DFT results

When the decomposition OSiO* → SiO* + O* over Si-terminated PtSi(011), indexed with b < a < c is calculated with harmonic transition-state theory on optB88-vdW//rev-vdW-DF2 (remark: the same calculation in rev-vdW-DF2 missed its lab check on barriers; the surface itself rearranges), the log10 of the reverse reaction rate per site in s⁻¹ at unit coverages and 300 °C is 10.9.

We ran harmonic transition-state theory on optB88-vdW//rev-vdW-DF2 on the elementary step WBr5* + Al* → WBr4* + AlBr* on W(110) (remark: the same calculation in rev-vdW-DF2 missed its lab check on barriers; the saddle has no imaginary mode on a rigid slab; close to its periodic image, so may depend on the cell's size; further bonds break past the saddle) and found that its log10 of the reverse reaction rate per site in s⁻¹ at unit coverages and 300 °C is 5.2.

We ran harmonic transition-state theory on RPBE//rev-vdW-DF2 on AlH(N(CH3)2)* → AlH* + N(CH3)2* on the Mo(110) surface (remark: the barrier may be far too high, as the path may not begin at the reactant's lowest pose) and found that its log10 of the reverse reaction rate per site in s⁻¹ at unit coverages and 300 °C is 8.1.

When the reaction TiCl3* → TiCl2* + Cl* on Si-terminated C54-TiSi2(111) precovered with 13.2 Si per nm² (1.36 nm² cell) is calculated with harmonic transition-state theory on RPBE//rev-vdW-DF2 (remark: the surface itself rearranges; an adsorbed state may be short-lived; the search may have missed a lower arrangement of the layer), the log10 of the reverse reaction rate per site in s⁻¹ at unit coverages and 300 °C is 1.4.

We ran harmonic transition-state theory on RPBE//rev-vdW-DF2 on the formation of MoCl2* and NH3* from Mo(NH3)Cl2* on the Mo/N-terminated (001) facet of β-phase Mo2N (remark: the program warned about an electronic state) and found that its log10 of the reverse reaction rate per site in s⁻¹ at unit coverages and 300 °C is 7.1.

When the elementary step SiI(CH3)2* + * → Si(CH3)2* + I* on Cu(111) is calculated with harmonic transition-state theory on rev-vdW-DF2 (remark: this method missed its lab check on barriers), the log10 of the reverse reaction rate per site in s⁻¹ at unit coverages and 300 °C is 11.5.

We ran harmonic transition-state theory on RPBE//rev-vdW-DF2 on SiI3N(CH3)2* → SiI2N(CH3)2* + I* on the Si-terminated NbSi2(10-12) surface (remark: further bonds break past the saddle) and found that its log10 of the reverse reaction rate per site in s⁻¹ at unit coverages and 300 °C is -2.0 and its log10 of the reaction probability per incident gas molecule at 300 °C is -13.0.

When the reaction SiHBr* → SiH* + Br* on Si-terminated hexagonal MoSi2(10-11) is calculated with harmonic transition-state theory on rev-vdW-DF2 (remark: this method missed its lab check on barriers; the surface itself rearranges), the log10 of the reverse reaction rate per site in s⁻¹ at unit coverages and 300 °C is 4.9.

We ran harmonic transition-state theory on r²SCAN+rVV10//rev-vdW-DF2 on the reaction ScI3* + AlCl2* → AlCl2I* + ScI2* on Al/Sc-terminated Al3Sc(111) (remark: the same calculation in rev-vdW-DF2 missed its lab check on barriers; the barrier may be too low, as DFT didn't follow the whole path) and found that its log10 of the reverse reaction rate per site in s⁻¹ at unit coverages and 300 °C is 13.1.

When the reaction Ru(PhEt)(chd)* → Ru(chd)* + PhEt* on Ru(10-15) (PhEt: ethylbenzene, chd: 1,3-cyclohexadiene) is calculated with harmonic transition-state theory on RPBE//rev-vdW-DF2 (remark: the barrier may be too low, as DFT didn't follow the whole path), the log10 of the reverse reaction rate per site in s⁻¹ at unit coverages and 300 °C is 6.0 and the log10 of the reaction probability per incident gas molecule at 300 °C is 0.0.

When the reaction Al(CH3)2* + CoCl2* → Al(CH3)2Cl* + CoCl* on Al/Co-terminated CoAl(110) is calculated with harmonic transition-state theory on RPBE//rev-vdW-DF2 (remark: the program warned about an electronic state; the saddle has no imaginary mode on a rigid slab; close to its periodic image, so may depend on the cell's size; a lower path, on which other bonds change too, may exist; the barrier may be too low, as DFT didn't follow the whole path), the log10 of the reverse reaction rate per site in s⁻¹ at unit coverages and 300 °C is 2.7.

We ran harmonic transition-state theory on RPBE//rev-vdW-DF2 on the reaction Rh(acac)(cod)* → Rh(acac)* + cod* on Rh(111) (acac: acetylacetonate, cod: 1,5-cyclooctadiene) (remark: the path may rise further; only an estimate, as no saddle converged) and found that its log10 of the reverse reaction rate per site in s⁻¹ at unit coverages and 300 °C is 1.3 and its log10 of the reaction probability per incident gas molecule at 300 °C is -27.8.

We ran harmonic transition-state theory on r²SCAN+rVV10//rev-vdW-DF2 on the WOCl4* + SiH3* → WOCl3* + SiH3Cl* step on the (112) surface of tetragonal WSi2 with Si termination (remark: the same calculation in rev-vdW-DF2 missed its lab check on barriers; the surface itself rearranges; further bonds break past the saddle) and found that its log10 of the reverse reaction rate per site in s⁻¹ at unit coverages and 300 °C is 2.0.

When the surface reaction Ni(TMEDA)Cl2(ads) + AlI3(ads) → Ni(TMEDA)Cl(ads) + AlClI3(ads) on NiAl(110) with Al/Ni termination (tmeda: tetramethylethylenediamine) is calculated with harmonic transition-state theory on r²SCAN+rVV10//rev-vdW-DF2 (remark: the same calculation in rev-vdW-DF2 missed its lab check on barriers; an adsorbate has partly split; the saddle is mainly another motion than the bond's breaking; further bonds break past the saddle), the log10 of the reverse reaction rate per site in s⁻¹ at unit coverages and 300 °C is 2.2.

We ran harmonic transition-state theory on RPBE//rev-vdW-DF2 on decomposition of adsorbed SiF3N(CH3)2 to adsorbed N(CH3)2 and adsorbed SiF3 on Ni/Si-terminated NiSi(111) and found that its log10 of the reverse reaction rate per site in s⁻¹ at unit coverages and 300 °C is -1.3 and its log10 of the reaction probability per incident gas molecule at 300 °C is -12.6.

We ran harmonic transition-state theory on r²SCAN+rVV10//rev-vdW-DF2 on SiH2Cl2(ad) → SiHCl2(ad) + H(ad) on Co/Si-terminated CoSi(100) precovered with 20.5 × 10¹⁴ Co atoms/cm² (1.17 nm² cell) (remark: the same calculation in rev-vdW-DF2 missed its lab check on clean surfaces' barriers; the energy of spin polarization is rev-vdW-DF2's; an adsorbed state may be short-lived; the saddle is mainly another motion than the bond's breaking; the slab's lower magnetic state isn't used; further bonds break past the saddle) and found that its log10 of the reverse reaction rate per site in s⁻¹ at unit coverages and 300 °C is -11.5.